Calculated properties

Crystal  System  Theory  Remark  Result
amorphous Ga-Zn-O with Ga:Zn = 2:1  Ga atom (bonded to 4 O; 2.62 Å from the defect) at interstitial H (charge +1; as a hydroxyl; nearest metals Ga at 2.4 Å, Zn at 2.4 Å, Ga at 2.6 Å, Ga at 3.1 Å and Ga at 3.3 Å)  LAK on r2SCAN geometries  such values missed their lab check; a learned potential made the glass  nuclear quadrupole coupling constant C_Q of ⁷¹Ga -13.0 MHz
amorphous In-Ga oxide (In:Ga = 3:1)  In atom (bonded to 5 O at 2.04 to 2.26 Å), defect-free, quenched sample 8  r2SCAN with semicore states  such values missed their lab check, which had only other elements; a learned potential made the glass  nuclear quadrupole interaction constant C_Q(¹¹⁵In) 214 MHz